| compound | space group | theory | remark | mean altermagnetic splitting in HSE06 [eV] |
|---|---|---|---|---|
| CaMnSb₂Sr | Cc | a study of an altermagnet's splitting in HSE06 (with r2SCAN's k-mesh correction) | from a coarse k-mesh | 0.024 |
| epsilon-ferric oxyhydroxide | - | a study of an altermagnet's splitting in HSE06 (with r2SCAN+U's k-mesh correction) | from a coarse k-mesh | 0.096 |
| Br₆RbW | C2/c | a test of r2SCAN+U+rVV10's magnetic order (no splitting calculated) | - | 0.000 |
| LiMnP | P4₂22 | a study of an altermagnet's splitting in HSE06 (with r2SCAN+rVV10's k-mesh correction) | from a coarse k-mesh | 0.054 |
| K2AgCuF6 | P21/c | a study of an altermagnet's splitting in HSE06 (with r2SCAN's k-mesh correction) | from a coarse k-mesh | 0.002 |
| neodymium cuprate | Cmce | a study of an altermagnet's splitting in HSE06 (with r2SCAN's k-mesh correction) | from a coarse k-mesh | 0.009 |
| F₆OV₄ | P4/mmm | a study of an altermagnet's splitting in HSE06 (with r2SCAN+U's k-mesh correction) | from a coarse k-mesh | 0.425 |
| MgMnSe2 | P2221 | a study of an altermagnet's splitting in HSE06 (with r2SCAN's k-mesh correction) | from a coarse k-mesh | 0.091 |
| CaFeVO5 | C2/c | a study of an altermagnet's splitting in HSE06 (with r2SCAN's k-mesh correction) | - | 0.030 |
| ZnCo2O3 | Cc | a test of r2SCAN's magnetic order (no splitting calculated) | - | 0.000 |
| MnNa₃O₄ | Pmn2₁ | a test of r2SCAN's magnetic order (no splitting calculated) | - | 0.000 |
| F₈IrTc | C2/c | a study of an altermagnet's splitting in HSE06 (with r2SCAN's k-mesh correction) | - | 0.021 |
| Br₄F₂Rb₂Ru | I4/mmm | a test of r2SCAN+rVV10's magnetic order (no splitting calculated) | - | 0.000 |
| nickel stannate | R3̄ | a test of r2SCAN+U's magnetic order (no splitting calculated) | - | 0.000 |
| copper oxysulfate | Fddd | a study of an altermagnet's splitting in HSE06 (with r2SCAN's k-mesh correction) | from a coarse k-mesh | 0.082 |
| Cu₂H₃NaO₁₀S₂ | C2/m | a study of an altermagnet's splitting in HSE06 (with r2SCAN's k-mesh correction) | from a coarse k-mesh | 0.036 |
| NaCu2O2 | Pnma | a test of r2SCAN's magnetic order (no splitting calculated) | - | 0.000 |
| CuF₆FeLi | Pc | a test of r2SCAN's magnetic order (no splitting calculated) | - | 0.000 |
| Ba₃BeMn₂O₆ | C2 | a study of an altermagnet's splitting in HSE06 (with r2SCAN's k-mesh correction) | from a coarse k-mesh | 0.035 |
| As₃CsMgMn₃ | Pma2 | a study of an altermagnet's splitting in HSE06 (with r2SCAN+rVV10's k-mesh correction) | - | 0.050 |
| chromium monosulfide | C2/c | a test of r2SCAN's magnetic order (no splitting calculated) | - | 0.000 |
| GaRuO4 | P21/c | a test of r2SCAN's magnetic order (no splitting calculated) | - | 0.000 |
| Fe₂GeO₅ | I4₁/amd | a study of an altermagnet's splitting in HSE06 (with r2SCAN's k-mesh correction) | from a coarse k-mesh | 0.098 |
| CdI2-type vanadium diiodide | - | a test of r2SCAN+U+rVV10's magnetic order (no splitting calculated) | - | 0.000 |